Simulation summary

BaPtP2 (P2/m), Pd_Pt, substitution level 1/8 | HSE06 | DOS near EF (about ±0.4 eV): 0.074 states/eV per atom
CaMg6Cu6 (C2/m), neutral V_Mg (site 3 of 3), periodic cell with 26 atoms | LDA | DOS near EF (about ±0.4 eV): 0.407 states/eV per atom
YCuAl (P31m) | HSE06 | DOS near EF (about ±0.4 eV): 0.463 states/eV per atom
NbAu2 (I4/mmm) | HSE06 | DOS near EF (about ±0.4 eV): 0.567 states/eV per atom
In2GaP2As (P-3m1) | r2SCAN+rVV10 | DOS near EF (about ±0.4 eV): 0.424 states/eV per atom
L21 FeCo2Ge | WC | DOS near EF (about ±0.4 eV): 1.157 states/eV per atom | electron spin polarization in an energy window around EF: -66.34 % | max. atomic spin moment ms: 2.781 μ_B
Sc4SnC2Se (P-6m2) | vdW-DF-cx | DOS near EF (about ±0.4 eV): 0.260 states/eV per atom
Zr3Ir2RhIn3 (P-62m) | LDA (remark: doubtful: the average over energy may be far from the value at the Fermi level itself, and can even change the other way) | DOS near EF (about ±0.4 eV): 0.563 states/eV per atom
TaMoS2Se2 (P3m1), Sb_Se (site 1 of 4), substitution level 1/12 | r2SCAN+D3(BJ) | DOS near EF (about ±0.4 eV): 0.505 states/eV per atom
A15 Zr3Au (Pm-3n), Pd_Au, substitution level 1/8 | r2SCAN | DOS near EF (about ±0.4 eV): 0.970 states/eV per atom
TiMoNi2Al4 (Pmm2) | HSE06 | DOS near EF (about ±0.4 eV): 0.416 states/eV per atom
TiNb2Al9 (Fmmm), Zn_Al (site 4 of 4), substitution level 1/27 | HSE06 | DOS near EF (about ±0.4 eV): 0.252 states/eV per atom
La3Ni2N3Sb2 (I4/mmm) | vdW-DF2 | DOS near EF (about ±0.4 eV): 0.299 states/eV per atom
La6Sn2NO (Fm-3m), C substituting for O, 1 in 4 | r2SCAN (remark: doubtful) | DOS near EF (about ±0.4 eV): 0.664 states/eV per atom
Ba2Pd6CuP (R-3m) | HISS | DOS near EF (about ±0.4 eV): 0.213 states/eV per atom
1T-NbS2, C_S, C doping level: 2.78% | rVV10 (remark: doubtful: the cells may differ in a second way, such as a distortion that only some of them made, so their differences needn't come from the stated change) | DOS near EF (about ±0.4 eV): 0.495 states/eV per atom
ScPtPd6 (P4/mmm), neutral V_Pt, periodic cell with 32 atoms | PBEsol | DOS near EF (about ±0.4 eV): 1.114 states/eV per atom
Ba2Al (I4/mmm), Pb substituting for Al, 1 in 9 | PBEsol | DOS near EF (about ±0.4 eV): 0.870 states/eV per atom
MgGa (P-6m2), Ge_Ga, substitution level 1/18 | r2SCAN (remark: doubtful) | DOS near EF (about ±0.4 eV): 0.322 states/eV per atom
In5AlN2As4 (P3m1), neutral V_N (4-fold site), periodic cell with 36 atoms | HSE06 | DOS near EF (about ±0.4 eV): 0.129 states/eV per atom
Ba2Al3 (P-1), neutral V_Al (site 2 of 2), periodic cell with 30 atoms | HSE12s | DOS near EF (about ±0.4 eV): 0.522 states/eV per atom
TaTi9Rh6 (Cm), large pair separation | PBEsol | DOS near EF (about ±0.4 eV): 0.878 states/eV per atom | pair interaction energy E_int (negative values indicate attraction): -0.598 eV
MgYSc2Cu4 (R-3m), neutral B_i, periodic cell with 32 atoms | optPBE-vdW | DOS near EF (about ±0.4 eV): 0.661 states/eV per atom
SnGe (Cm), Bi_Ge (site 4 of 4), substitution level 1/16 | LDA | DOS near EF (about ±0.4 eV): 0.195 states/eV per atom